Crystal & Case & Theory & Remark & Core-level Pt 4f7/2 binding energy (from the Fermi level, calibrated to one measured line) [eV] & Core-level Pt 4f7/2 binding-energy shift (relative to the substrate's own line) [eV] \\
\hline
pristine platinum (111) substrate & surface Pt atom (bonded to 9 Pt, and to Mo of the adsorbate; level with the adsorbate-free surface's top heavy atom) beside the adsorbed product of the step MoO2Cl2 → MoO2Cl* + Cl*, at a coverage of 0.94/nm² & PBEsol ΔSCF on r2SCAN+rVV10 geometries & its lab check passed, but had no case like this; the program warned about the relaxation's electronic state; the product may have lower forms & 70.70 & -0.36 \\